With r²SCAN+rVV10, we obtain for atomic F adsorbed on amorphous Al2O3 with 7.2 F per nm² (coverage of 0.90 × 10¹⁴ cm⁻²) (remark: one small patch, and a learned potential made the glass; the surface is metastable, as it has a lower form; a bond of the surface opens) a shortest interfacial F-Al bond, adsorbate F to substrate Al of 1.76 Å. With vdW-DF2, we obtain for atomic F adsorbed on bare NiAl(110) (coverage 1.08 per nm²) a shortest interfacial F-Al bond, adsorbate F to substrate Al of 1.70 Å. With rev-vdW-DF2, we obtain for Al(C2H5)3F on Al-terminated Al3Ti(110) a nearest-neighbour F_ads–Al_surf distance of 1.83 Å, a maximum Al-C bond length within the adsorbate of 2.04 Å, a r_max(C–C), adsorbate-internal bonds of 1.54 Å and an Al–F bond length in the adsorbate of 1.89 Å. With vdW-DF2, we obtain for fluorine adatom on a clean aluminum (111) surface (coverage of 0.91 × 10¹⁴ cm⁻²) a shortest interfacial F-Al bond, adsorbate F to substrate Al of 1.70 Å. With rev-vdW-DF2, we obtain for Ir(CH3)F5 adsorbed on Al/Ir-terminated IrAl(110) a nearest-neighbour F_ads–Al_surf distance of 1.74 Å, a nearest-neighbour F_ads–Ir_surf distance of 2.27 Å, an Ir–C bond length in the adsorbate of 2.03 Å and a maximum Ir-F bond length within the adsorbate of 2.34 Å.